r2SCAN meta-GGA gives Li2TeF6 in P-31c a direction-averaged hole mass mh (harmonic mean) of 9.101 m_e and a total energy with respect to the P-31m configuration with 67% unlike-atom pairs of 58.99 meV atom⁻¹. PBEsol+D3(BJ) predicts that ZnAl2S2TeSe in P1 has a direction-averaged hole mass mh (harmonic mean) of 0.988 m_e. r2SCAN meta-GGA predicts that PbTaNO2 in P4/mmm has a direction-averaged hole mass mh (harmonic mean) of 0.339 m_e, a Voigt–Reuss–Hill shear modulus of 118.9 GPa, an E_VRH of 301.7 GPa, a second-order elastic constant C11 of 416.0 GPa and a second-order elastic constant C12 of 117.7 GPa. r2SCAN meta-GGA predicts that orthorhombic cesium lead iodide dibromide in Cmc21 has a direction-averaged hole mass mh (harmonic mean) of 0.825 m_e. DFT-LDA gives monoclinic C4O2S4 in P21/c (at p = 1 GPa) a direction-averaged hole mass mh (harmonic mean) of 3.211 m_e. DFT (PBEsol) predicts that orthorhombic Ag2CuF4 in Cmce (+0.5% isotropic strain within the (001) plane) has a direction-averaged hole mass mh (harmonic mean) of 1.591 m_e, a maximum local spin moment of 0.640 μB, an elastic strain energy of 0.118 meV atom⁻¹ and a direction-averaged in-plane stress σip (positive for tension) of 0.376 GPa. rVV10 predicts that monoclinic CH7N7O4 in Pc (biaxially strained by +1.5% in the (001) plane, cell otherwise fixed) (remark: doubtful) has a direction-averaged hole mass mh (harmonic mean) of 4.981 m_e. DFT (PBEsol) predicts that monoclinic BaPb5O6 in C2/m (remark: doubtful) has a direction-averaged hole mass mh (harmonic mean) of 0.637 m_e.